First-principles data

[r2SCAN+rVV10] Sc4Bi3Te (space group Cmmm, #65), F in an interstitial position (F_i) (remark: sensitive to the k-mesh): binding energy (BE) of one additional F atom = 3.47 eV
[r2SCAN] HfTiSb (space group Pnma): rigidity modulus = 59 GPa, Young's modulus = 153 GPa
[r2SCAN] (01-18)-oriented Ti4VAl2CN2 surface (space group R3m, #160): γ_surf = 2.19 J/m^2
[r2SCAN, for its lowest face] MnPt4Zn3 (space group I4/mmm, #139): specific surface energy = 1.53 J/m^2, work function = 4.92 eV
[HSE06] Pb4Hf3TiO12 (space group Pm, #6): bandgap calculated with spin–orbit coupling (SOC) = 3.62 eV
[vdW-DF-cx] 1T-SnS2: calculated electronic band gap = 1.24 eV [observed: band gap 2.28 eV (single crystal, p-type, halogen-free vapor transport, 5% excess sulfur)]
[HSE06] ThNI (space group P4/nmm): calculated electronic band gap = 3.76 eV
[LDA] Ni2SnSe3 (space group P-3m1, #164): magnetization M = 0.00 μB per atom